DFT results

* Ba$_3$GeO$_5$ [P$\bar{4}$3m, no. 215]: rigid-ion Morse (force field) v$_L$ (polycrystal) 4.168 km/s, polycrystalline transverse sound velocity 2.202 km/s, Debye temperature (elastic) 270.4 K
* AgCuAu$_2$Sn$_2$ [Immm, no. 71], uniaxial strain ∥ [100]: +2%, transverse dimensions constant: PET-OMat-S (machine-learned potential) strain energy per atom 2.341 meV per atom, σ$_{uniaxial}$ (tensile > 0) 1.894 GPa
* BaSrZr$_2$O$_6$ [P4/mmm, no. 123]: PBEsol+U (remark: doubtful) directional harmonic mean hole mass ⟨1/m$_h$*⟩⁻¹ 1.201 m_e
* AuCuFe$_2$O$_4$ [P$\bar{6}$m2, no. 187], (0001) in-plane biaxial strain of -2.4%: r²SCAN out-of-plane strain normal to (0001) 1.258 %
* GaAlPAs [Pmm2, no. 25], (100) in-plane biaxial strain of +0.75%: QSGW calculated band-gap energy 2.09 eV
* Sr$_2$Pt$_6$Si [C2/m, no. 12], uniaxial [100] strain of +3%: LDA DOS within ~0.2 eV of E$_F$ 0.331 states/eV per atom
* C$_6$H$_6$O$_7$ [P2$_1$2$_1$2$_1$, no. 19], under an applied pressure of 1.5 GPa: TASK (remark: doubtful) electron effective mass 6.55 m_e
* ScRuNiGe$_2$ [I$\bar{4}$m2, no. 119]: OFR2 DOS within ~0.2 eV of E$_F$ 0.498 states/eV per atom
* ordered NiGe$_{0.5}$Si$_{0.5}$ [Pmc2$_1$, no. 26], uniaxial [100] strain of +0.8%: r²SCAN length of lattice vector a 3.405 angstrom, cell length b 5.683 angstrom, c-axis lattice parameter 5.215 angstrom, crystal density 7.178 g/cm^3, mean nearest-neighbour distance 2.292 angstrom, minimum first-shell coordination distance d$_{min}$ of Ni 2.268 angstrom
* cobalt metastannate [R$\bar{3}$, no. 148], uniaxial [0001] strain of -3%: HSEsol maximum spin magnetic moment on a single atom 2.724 μ_B
* ordered Mg$_{0.2}$Hg$_{0.8}$S [P3m1, no. 156], P3m1 atomic arrangement with 20% mixed pairs: HSE (remark: doubtful: two programs disagree under PBEsol) ΔH$_f$ -0.48 eV/atom
* GeSe$_3$ [P2$_1$/m, no. 11], (001) in-plane biaxial strain of -1.6%: r2SCAN+rVV10 mean atomic volume 24.2 Å³/atom